Calculated properties

co-substituted layered hexagonal AlN (no buckling allowed) with Ca at a cation fraction of 4.17% and O at an anion fraction of 4.17%, 0 GPa, Al46Ca2N46O2 quasirandom supercell, single configuration / r2SCAN+rVV10 / cell volume divided by the number of cation sites: 19.87 Å³ / c/a ratio: 1.267